crystal, system, method, remark, result
"hydroxylated α-cristobalite SiO2(101) (single silanols, 4.9 OH/nm²)", "band of the Si-O stretch of OH bonded to Si (2 modes per cell) at the reacting site after the step O-HfCl3* + NH3 → O-HfCl2(NH2)* + HCl (earlier: HfCl4 binds at O-H and loses Cl as HCl), cell area 1.6 nm²", r2SCAN+rVV10, such values missed their lab check in r2SCAN+rVV10; the product may have lower forms, harmonic frequency ω of the band's lowest-frequency mode 971 1/cm; highest harmonic frequency in the band 980 1/cm
"Si(100)-(2×1) with 0.5 ML NH2 and 0.5 ML H (one of each on every dimer, NH2 all on one side of the row)", "band of the C-H stretch of CH2 bonded to C and N (the higher in wavenumber of 2 such; 3 modes per cell) at the reacting site after the step N-H* + Hf(NEtMe)4 → N-Hf(NEtMe)3* + HNEtMe, cell area 1.2 nm²", r2SCAN+rVV10, the product may have lower forms, harmonic frequency ω of the band's lowest-frequency mode 2983 1/cm; highest harmonic frequency in the band 3014 1/cm; harmonic vibrational frequency for an electric field normal to the surface 3004 1/cm; harmonic frequency for in-plane polarization 2998 1/cm